Computed values

TaNb4N5 (P-6m2) by PET-OMat-S (machine-learned potential) -> elastic stiffness coefficient c44 196.6 GPa
Ga2AlAs3 (Imm2), +1.6% biaxial strain in the (001) plane by DFT-PBEsol -> lattice parameter a 4.092 Å, b 12.27 Å, cell length c 5.591 Å, crystal density 4.630 g cm⁻³, ⟨dNN⟩ 2.474 Å, smallest first-neighbour distance of aluminum 2.471 Å
delta-WN (P-6m2), -0.5% uniaxial strain along [1-100] by DFT-PBEsol -> mean density of states in a window of roughly ±0.2 eV centred on EF 0.496 states/eV per atom, average band velocity magnitude at EF 7.239 10⁵ m/s, strain energy 0.434 meV atom⁻¹, uniaxial stress σ (positive in tension) -2.738 GPa
W3MoSi8 (P2/m) by MS2 -> mean density of states in a window of roughly ±0.4 eV centred on EF 0.114 states/eV per atom
Ac2ZnHg (Fm-3m) by PET-OMat-S (machine-learned potential) (remark: without LO-TO splitting) -> maximum zone-center phonon frequency (no LO-TO splitting) 81 cm⁻¹
Tm2Ni5B4 (Fmmm) by DFT-PBE -> mean atomic volume 11.4 Å^3/atom
PbBi (P4/mmm) by LAK -> mean atomic volume 35.1 Å^3/atom
ScInN2 (R-3m), ε_biax = -2% in the (0001) plane by GW (G0W0@PBE) -> computed bandgap 2.74 eV
TaHfN (P4/nmm) by DFT-r2SCAN -> crystal density 14.32 g cm⁻³, ⟨dNN⟩ 2.195 Å, lattice parameter a 3.112 Å, cell length c 8.942 Å, mean distance between the Hf site and its first-shell neighbors 2.201 Å
ZrGeO4 (P-4m2) by GW (G0W0@PBEsol) -> computed smallest valence-to-conduction band gap at the same k-point 2.300 eV
ZrTaC2 (Imma) by DFT-PBEsol -> mean density of states in a window of roughly ±0.4 eV centred on EF 0.273 states/eV per atom, energy relative to the R-3m ordering 18.89 meV atom⁻¹
Sn3Ge4Si3 (Cm) by MACE-MPA-0 (machine-learned potential) -> arithmetic mean of the Voigt and Reuss shear moduli 26.52 GPa, polycrystalline Young's modulus (Hill) 69.35 GPa, νH 0.308, empirical-model Hv 4.004 GPa, speed of sound (longitudinal, polycrystalline) 4.493 km/s, transverse wave speed cT in a polycrystalline solid 2.368 km/s
SrCaVO4 (I4mm) by SevenNet-0 (machine-learned potential) (remark: without LO-TO splitting) -> maximum zone-center phonon frequency (no LO-TO splitting) 540 cm⁻¹
Ga3As3H2, sheet by DFT-r2SCAN (remark: doubtful) -> electron affinity 2.63 eV
PtCu3Al6 (Pm) by DFT-r2SCAN -> mean density of states in a window of roughly ±0.2 eV centred on EF 0.246 states/eV per atom
GaTe, ultrathin sheet, isotropic in-plane strain of +0.75% by DFT-PBE (remark: doubtful) -> effective mass of electrons 0.29 m_e